monoclinic ordered In$_{0.25}$Ga$_{0.375}$Al$_{0.375}$P (space group Pm), Cd$_{In}$ center (site 1 of 2), 1 in every 4 substituted by vdW-DF-cx (remark: doubtful: it includes the strain energy of another functional's geometry) => energy of substitution 0.88 eV
tetragonal ScY$_2$Te$_2$(1 0 1) surface (space group P4/mbm), t$_{film}$ = 12.4 Å by r2SCAN+SOC => E$_{vac}$ − E$_F$ 3.26 eV